First-principles data

[HSE06] K2GeCl6 [I4/m]: calculated energy band gap = 3.38 eV